Simulation summary

| compound | space group | case | functional | mean atomic volume [Å3/atom] |
|---|---|---|---|---|
| ordered In0.5Ga0.25Al0.25As | Pm, #6 | - | GGA-PBEsol | 25.4 |
| AgInRuH6 | P312 | - | MACE-MPA-0 (machine-learned potential) | 10.2 |
| BaZnGa intermetallic | P4/nmm, #129 | - | GGA-PBEsol | 26.0 |
| CaGe3S4 | Pm, #6 | (010) biaxial strain, ε = -2.4% | BEEF-vdW | 22.1 |
| rubidium thallium barium chloride (RbTlBa2Cl6) | R3, #146 | - | GGA-PBEsol | 36.9 |
| LuNbO4 | F-43m | - | WC | 30.8 |
| CsPH2 | Imm2 | - | r²SCAN | 26.8 |
| tantalum tungsten molybdenum silicide (TaW2MoSi8) | Cmmm, #65 | - | LDA | 13.4 |
| CoLuOP | P4/nmm, #129 | (001) biaxial strain, ε = +1.5% | r²SCAN | 14.0 |
| ordered AlP0.25As0.5Sb0.25 | R3m, #160 | P = 3 GPa | PET-OMAD-S (machine-learned potential) | 22.7 |
| C7Hf3Si4 | R3m, #160 | - | HSE06 | 12.6 |
| AgGaP2SSe5 | P1, #1 | - | r²SCAN+D3(BJ) | 23.1 |